First-principles data

Formula & Symmetry & Functional & Bader volume averaged over La sites [Å^3] & Bader volume averaged over Sn sites [Å^3] \\
\hline
La5Sn3 & P63/mcm & r2SCAN & 28.8 & 44.4 \\